Calculated properties

| crystal | space group | case | method | remark | result |
|---|---|---|---|---|---|
| LiAg2Cd | Fm-3m | (110) surface plane, d_slab = 4.6 Å | DFT-PBE | doubtful | electronic DOS in a window of about ±0.2 eV centered on the Fermi energy 0.370 states/eV per atom |
| ordered Sn0.5Ge0.25Si0.25 | Cm | - | r2SCAN+rVV10 | - | electronic DOS in a window of about ±0.2 eV centered on the Fermi energy 0.342 states/eV per atom; average electron speed at the Fermi level 9.833 10⁵ m/s |
| Ni2GeSi | P21/m | - | rev-vdW-DF2 | - | electronic DOS in a window of about ±0.2 eV centered on the Fermi energy 0.307 states/eV per atom |
| TaMoCN | P-6m2 | (11-20) surface, 7.2 Å film | DFT-r2SCAN | - | electronic DOS in a window of about ±0.2 eV centered on the Fermi energy 0.336 states/eV per atom |